Computed values

| Formula | Symmetry | Method | Result |
|---|---|---|---|
| V2O3F | Amm2 | r²SCAN+U | electron occupation of the 3d subshell per vanadium atom 3.0; barycentre of the filled part of the V 3d band referenced to the valence band edge Ev -3.08 eV; electron occupation of the 2p subshell per oxygen atom 4.9; barycentre of the filled part of the O 2p band referenced to the valence band edge Ev -4.27 eV; electron occupation of the 2p subshell per fluorine atom 5.6; barycentre of the filled part of the F 2p band referenced to the valence band edge Ev -6.13 eV |
| LaMgAu4Ga2 | R-3m | r2SCAN meta-GGA | average Bader volume per La atom 21.6 Å^3; average Bader volume per Mg atom 5.3 Å^3; average Bader volume per Au atom 25.0 Å^3; average Bader volume per Ga atom 15.7 Å^3 |
| TlBe2PuF8 | R-3 | r2SCAN meta-GGA | spontaneous magnetization 0.32 T |
| C18H18N2S2 | Cc | r²SCAN+rVV10 | average Bader volume per C atom 10.6 Å^3; average Bader volume per H atom 6.4 Å^3; average Bader volume per N atom 14.0 Å^3; average Bader volume per S atom 27.7 Å^3 |
| Sc2CO | C2/c | r2SCAN meta-GGA | plasma frequency ωp 0.74 eV; Fermi velocity vF (rms) 3.16 ×10⁵ m/s; resistivity–mean free path product (ρλ) 303 ×10⁻¹⁶ Ω m²; minimum plasma energy ħω_p 0.65 eV; ωp,max 0.86 eV; electrical resistivity times electron mean free path (ρ·λ) for transport along the best axis 234 ×10⁻¹⁶ Ω m² |
| Zr2PtAu | P21/m | r2SCAN meta-GGA | hyperbolic bandwidth 0.00 eV; mean imaginary part of the interband dielectric function from 800 to 2500 nm 33 |
| ScTi2Co2 | I4/mmm | r2SCAN meta-GGA | average Bader volume per Sc atom 12.2 Å^3; average Bader volume per Ti atom 11.6 Å^3; average Bader volume per Co atom 21.8 Å^3 |
| RuPtGa2 | P4/mmm | r2SCAN meta-GGA | resistivity–mean free path product along the worst axis 20.1 ×10⁻¹⁶ Ω m² |
| Pd5SbP | P4/mmm | r2SCAN meta-GGA | mean Bader effective charge QB of Pd -0.11 e; mean Bader effective charge QB of Sb 0.50 e; mean Bader effective charge QB of P 0.06 e |
| C13H9ClOS | P21 | r²SCAN+rVV10 | single-crystal elastic constant C46 2.0 GPa |
| ScCoBN | P4/nmm | r2SCAN meta-GGA | main component Vzz of the EFG tensor at N -0.67 ×10²¹ V/m²; ηQ(N) 0.00; modulus of the nitrogen nuclear quadrupole coupling e²Qq/h 0.329 MHz; highest N NQR frequency 0.247 MHz |
| Cs2NiFeS4 | Fddd | HSE06 hybrid DFT | calculated bandgap energy 1.65 eV |
| LaBr2F | P63/mmc | r²SCAN+rVV10 | conduction-band density-of-states effective mass 32 m_e; effective density of states in the conduction band at 300 K 4.6e+21 cm^-3; energy distance from the lowest conduction band to the next 0.00 eV; effective mass of a hole (m*h) 1.1 m_e; density of states effective mass of holes 1.5 m_e; effective density of states for holes at T = 300 K 4.6e+19 cm^-3 |
| CaIn2HfO6 | R3 | r²SCAN shifted to the HSE06 gap | refractive index in the long-wavelength limit 1.96; ε∞ 3.84; index of refraction at 589 nm 2.00; long-wavelength birefringence 0.042; birefringence at a wavelength of 589 nm 0.044; Abbe number 34 |
| AgScSnS4 | Imma | r2SCAN meta-GGA | slope of Eg versus pressure 17.0 meV/GPa; calculated volume deformation potential of the band gap aV -1.21 eV; calculated change in the smallest direct energy gap per unit volumetric strain -1.35 eV; bulk modulus B 71.3 GPa |
| In2S3 | Fddd | r2SCAN meta-GGA | K/G 1.68; longitudinal sound velocity 4.43 km s⁻¹; transverse speed of sound 2.55 km s⁻¹; average speed of sound 2.84 km s⁻¹; θD 297 K; minimal lattice thermal conductivity (k_min) 0.65 W/m-K |